DFT results

crystal	symmetry	case	method	remark	result
Li2SrSiTe4	#62	-	HSE06	-	calculated least direct gap 2.55 eV
Mg2In3AlO8	#12	-	r2SCAN	-	bulk modulus 167 GPa
MgCdS2	#115	-	r2SCAN	-	density 3.48 g/cm³; energy above competing phases 17 meV/atom; cohesive energy 3.40 eV/atom
LaZn2Al2	#139	-	r2SCAN, harmonic	-	lowest optical phonon at Γ (negative if imaginary) by r2SCAN 89 cm⁻¹; highest phonon at Γ without the LO shift by r2SCAN 266 cm⁻¹; lowest phonon among the waves that double the cell (negative if imaginary) by r2SCAN 83 cm⁻¹; most imaginary phonon (negative, or 0 if there is none) by r2SCAN 0 cm⁻¹; top of the phonon spectrum by r2SCAN 279 cm⁻¹; mean phonon frequency by r2SCAN 174 cm⁻¹
NiTe	R3m	spin-orbit: if heavy	Ziman's formula (on r2SCAN's electron-phonon coupling, with PBEsol's spin-orbit correction)	-	rise of the phonon-limited resistivity with temperature at 300 K in r2SCAN, with any correction for spin-orbit coupling 0.356 % per K
Ni2InGa	Pmm2	compare: mixture	LDA against the same mixture relaxed again	-	energy in LDA above the mixture of its competing phases 59 meV per atom
ScCoBC	P4/nmm	-	PBEsol	the magnetic order is undecided	largest atomic moment 0.53 μB; magnetisation 0.00 T; size of the spin polarisation at Fermi level 0.00 %; lead of parallel spins over the best other order -1 meV per magnetic atom
Bi6PoO12	#148	temperature: 900, bands: hse06, carriers: electrons, doping: 19	phonons at Γ and the response to a field (r2SCAN)	-	static permittivity, as AMSET was given it 27.4; polar phonon's effective energy 47 meV